- tetragonal Na3Se4Ta (I-42m, No. 121): HSE06 E_form -1.08 eV atom⁻¹
- trigonal Hf3S3Se2Te (P3m1, No. 156): HSE06+D3(BJ) (remark: doubtful: it includes the strain energy of another functional's geometry) E_form -1.59 eV atom⁻¹
- tetragonal AsGeV (I4mm, No. 107): RPA@r2SCAN E_form -0.19 eV atom⁻¹
- orthorhombic N3NbTaV (Amm2, No. 38): vdW-DF-cx (remark: doubtful: it includes the strain energy of another functional's geometry) E_form -1.55 eV atom⁻¹